Calculations on Zn substituting for Al (11-fold site) in Pt2Al3 in P-3m1 (1 in 27) with HSE06 (remark: doubtful: it includes the strain energy of another functional's geometry) yield a substitution energy of 0.87 eV.
With PBEsol, we obtain for Mo_Nb in NbMnPd2 in P4/mmm (1/8 substitution) (remark: doubtful) a substitution energy of 1.04 eV.
Calculations on Pb_Ag in Ba2AgZn4Al3 in P-4m2 (1/4 substitution) with r2SCAN+rVV10 yield a substitution energy of -0.42 eV.
With r2SCAN, we obtain for Sb substituting for Se in Zn2SeTe in P-4m2 (1 in 8) a substitution energy of 2.25 eV.
With PBEsol, we obtain for Mo_Ni in trirutile NiTa2O6 (1/4 substitution) a substitution energy of -0.90 eV.
With HSE06, we obtain for S substituting for Se (site 2 of 3) in TiMoSe3Te in P3m1 (1 in 12) (remark: doubtful: it includes the strain energy of another functional's geometry) a substitution energy of -0.15 eV.
Calculations on In_Ta (11-fold site) in Ta5Si3 in Fmmm (1/20 substitution) with HSE06 yield a substitution energy of 3.22 eV.
Calculations on Bi_Sn in Cs2SnCl2At2 in I4/mmm (1/5 substitution) with r2SCAN+D3(BJ) (remark: doubtful) yield a substitution energy of 1.46 eV.
Calculations on Si substituting for Al in V6AlSn in Pm-3 (1 in 4) with r2SCAN yield a substitution energy of -1.35 eV.
With PET-OMat-S (machine-learned potential), we obtain for Sn substituting for Si (site 2 of 2) in Pd2Si in P31m (1 in 9) a substitution energy of 0.49 eV.
With PBEsol, we obtain for Zr_Ti in MgTi2Nb in P4/mmm (1/16 substitution) a substitution energy of 0.05 eV.
Calculations on Pt_Rh in IrRhZnAl in F-43m (1/8 substitution) with PET-OMat-S (machine-learned potential) yield a substitution energy of -0.17 eV.
Calculations on O substituting for S (site 1 of 2) in Ag2HgSnS3Se in Cm (1 in 12) with SevenNet-0 (machine-learned potential) yield a substitution energy of -0.60 eV.
Calculations on Co_Ni (12-fold site) in Ni5InP in P4/mmm (1/20 substitution) with r2SCAN+rVV10 yield a substitution energy of 0.91 eV.
Calculations on Al substituting for Ga in RhPtGa4 in P4/mmm (1 in 16) with optB88-vdW (remark: doubtful: it includes the strain energy of another functional's geometry) yield a substitution energy of -0.59 eV.
Calculations on Ag_Hg (site 3 of 3) in CdHg3ZnS5 in Cm (1/9 substitution) with LDA (remark: doubtful: it includes the strain energy of another functional's geometry) yield a substitution energy of 0.72 eV.
Calculations on S_O (4-fold site) in perovskite YGaO3 in Pnma (1/24 substitution) with vdW-DF-cx (remark: doubtful: it includes the strain energy of another functional's geometry) yield a substitution energy of 4.29 eV.
With WC, we obtain for Ge_In in Au2Zn2In in I4/mmm (1/5 substitution) (remark: doubtful: it includes the strain energy of another functional's geometry) a substitution energy of 0.58 eV.
With OFR2, we obtain for Al_Ge in GeSi4 in I41/amd (1/10 substitution) (remark: doubtful: it includes the strain energy of another functional's geometry) a substitution energy of 0.89 eV.
With PET-OMAD-S (machine-learned potential), we obtain for As substituting for S in HgCdSTe in R3m (1 in 7) a substitution energy of 0.95 eV.
Calculations on Tl_In (5-fold site) in CaAu2In2 in P-1 (1/12 substitution) with BEEF-vdW (remark: doubtful: it includes the strain energy of another functional's geometry) yield a substitution energy of 0.50 eV.
Calculations on Ta substituting for Nb in NbRu2Pt in P4/mmm (1 in 8) with r2SCAN yield a substitution energy of -0.21 eV.
Calculations on P substituting for Bi in BaLaNiBiO6 in Cm (1 in 4) with HSE06 (remark: doubtful: it includes the strain energy of another functional's geometry) yield a substitution energy of -10.10 eV.
Calculations on Hf_Sr in Sr2Pt3NiAl4 in C222 (1/6 substitution) with HSE06 yield a substitution energy of 0.77 eV.